Computed values

According to TM, tetragonal Hf2Pt2Co2ZnGa (P-4m2) (uniaxial [110] strain of +0.75%) has a magnetic moment of 0.37 μB/atom.

According to r²SCAN, monoclinic Pd6CoIn2 (C2/m) (in the Pd6AuIn2 lattice) has a magnetic moment of 0.24 μB/atom.

At the MS1 level, Co3Al2Si (P-3m1) shows a magnetic moment of 0.25 μB/atom.

According to SCAN+rVV10, tetragonal FeRhAl2 (P4/mmm) has a magnetic moment of 0.32 μB/atom.